r2SCAN+rVV10 run on Cr2PdTe6 in P-31m, trigonal finished: nearest neighbours (Cr–Te) = 2.70 Å, nearest neighbours (Pd–Te) = 2.71 Å
r2SCAN run on Ag4Mg8Y in I4/mmm, tetragonal finished: nearest neighbours (Ag–Ag) = 2.81 Å, nearest neighbours (Mg–Ag) = 2.84 Å, nearest neighbours (Y–Mg) = 3.35 Å
r2SCAN run on Ga3Ir4Sr2Ge in P-4m2, tetragonal finished: nearest neighbours (Ir–Ga) = 2.50 Å, nearest neighbours (Ir–Ge) = 2.50 Å, nearest neighbours (Sr–Ir) = 3.25 Å
r2SCAN run on Na2SbO(OH)5 in P-1 finished: nearest neighbours (O–H) = 0.98 Å, nearest neighbours (Sb–O) = 1.92 Å, nearest neighbours (Na–O) = 2.35 Å
r2SCAN run on ordered CaMg0.2Zn0.8 in P4/mmm, tetragonal finished: nearest neighbours (Ca–Zn) = 3.14 Å, nearest neighbours (Ca–Mg) = 3.46 Å
r2SCAN+U run on IrCu3Cs2F12 in R-3m, rhombohedral finished: nearest neighbours (Cu–F) = 1.90 Å, nearest neighbours (Ir–F) = 1.95 Å, nearest neighbours (Cs–F) = 3.10 Å
r2SCAN+U run on MoFeO4F in C2/c, monoclinic finished: nearest neighbours (Mo–O) = 1.76 Å, nearest neighbours (Fe–F) = 1.96 Å
r2SCAN run on YO in Pmmn, orthorhombic finished: nearest neighbours (Y–O) = 2.22 Å
r2SCAN run on CeBaK2O4 in P2/m, monoclinic finished: nearest neighbours (Ce–O) = 2.18 Å, nearest neighbours (Ba–O) = 2.64 Å, nearest neighbours (K–O) = 2.74 Å
r2SCAN+rVV10 run on Ho2Te5 in Cmcm finished: nearest neighbours (Te–Te) = 3.07 Å, nearest neighbours (Ho–Te) = 3.10 Å
r2SCAN+rVV10 run on PCl3 in Pnma finished: nearest neighbours (P–Cl) = 2.06 Å
r2SCAN run on NiCoHf4 in I422, tetragonal finished: nearest neighbours (Hf–Co) = 2.70 Å, nearest neighbours (Hf–Ni) = 2.70 Å
r2SCAN+U run on CrSi4O10 in P-1 finished: nearest neighbours (Si–O) = 1.60 Å, nearest neighbours (Cr–O) = 1.75 Å
r2SCAN run on OsAlSrO6 in P312, trigonal finished: nearest neighbours (Os–O) = 1.88 Å, nearest neighbours (Al–O) = 1.89 Å, nearest neighbours (Sr–O) = 2.54 Å
r2SCAN+U run on V12Zn6MgO24 in P1, triclinic finished: nearest neighbours (Zn–O) = 1.89 Å, nearest neighbours (V–O) = 1.94 Å, nearest neighbours (Mg–O) = 2.06 Å
r2SCAN run on Au3Sc4Ge in R-3m, rhombohedral finished: nearest neighbours (Sc–Au) = 2.80 Å, nearest neighbours (Sc–Ge) = 2.91 Å
r2SCAN run on ScCuBaSeS2 in Cmcm, orthorhombic finished: nearest neighbours (Cu–S) = 2.29 Å, nearest neighbours (Cu–Se) = 2.44 Å, nearest neighbours (Sc–S) = 2.66 Å, nearest neighbours (Ba–Se) = 3.21 Å
r2SCAN run on Ni2PuSrP2 in P-3m1, trigonal finished: nearest neighbours (Ni–P) = 2.27 Å, nearest neighbours (Pu–Ni) = 2.95 Å, nearest neighbours (Sr–P) = 3.17 Å
r2SCAN run on Mo2GeB in P6_3/mmc, hexagonal finished: nearest neighbours (Mo–B) = 2.19 Å, nearest neighbours (Mo–Ge) = 2.62 Å
r2SCAN run on La2RuZn3 in R-3m finished: nearest neighbours (Zn–Zn) = 2.71 Å, nearest neighbours (Ru–Zn) = 2.81 Å, nearest neighbours (La–Ru) = 3.17 Å
r2SCAN run on Rb2U3O20I4 in P-1, triclinic finished: nearest neighbours (I–O) = 1.79 Å, nearest neighbours (U–O) = 1.80 Å, nearest neighbours (Rb–O) = 2.83 Å
r2SCAN+rVV10 run on InBiTl2I6 in R3, rhombohedral finished: nearest neighbours (Bi–I) = 3.08 Å, nearest neighbours (In–I) = 3.27 Å, nearest neighbours (Tl–I) = 3.50 Å
r2SCAN run on Ba2PdCuAl6 in R-3m finished: nearest neighbours (Pd–Al) = 2.48 Å, nearest neighbours (Cu–Al) = 2.60 Å, nearest neighbours (Ba–Al) = 3.56 Å
r2SCAN run on LaCa5 in P-6m2, hexagonal finished: nearest neighbours (Ca–La) = 3.88 Å, nearest neighbours (Ca–Ca) = 3.92 Å
r2SCAN run on AgRb2F5 in P4/mmm, tetragonal finished: nearest neighbours (Ag–F) = 2.05 Å, nearest neighbours (Rb–F) = 3.01 Å
r2SCAN run on Ca3Pd2Al9 in Immm finished: nearest neighbours (Pd–Al) = 2.59 Å, nearest neighbours (Al–Al) = 2.63 Å, nearest neighbours (Ca–Al) = 3.13 Å
r2SCAN+rVV10 run on Ag2LiKCl4 in I222, orthorhombic finished: nearest neighbours (Li–Cl) = 2.34 Å, nearest neighbours (Ag–Cl) = 2.49 Å, nearest neighbours (K–Cl) = 3.16 Å
r2SCAN run on V2Ru5GaB2 in P4/mbm finished: nearest neighbours (Ru–B) = 2.12 Å, nearest neighbours (Ru–Ga) = 2.52 Å, nearest neighbours (V–B) = 2.55 Å
r2SCAN run on MoPd2O6 in P4_2/mnm, tetragonal finished: nearest neighbours (Mo–O) = 1.93 Å, nearest neighbours (Pd–O) = 2.03 Å
r2SCAN+rVV10 run on InSr2N in Cmcm, orthorhombic finished: nearest neighbours (Sr–N) = 2.52 Å, nearest neighbours (In–In) = 3.03 Å
r2SCAN run on InLa in Cmcm, orthorhombic finished: nearest neighbours (In–In) = 2.95 Å, nearest neighbours (La–In) = 3.41 Å
r2SCAN run on Pt9Ni2Cr in P4/mmm, tetragonal finished: nearest neighbours (Ni–Pt) = 2.72 Å, nearest neighbours (Pt–Pt) = 2.72 Å, nearest neighbours (Cr–Pt) = 2.74 Å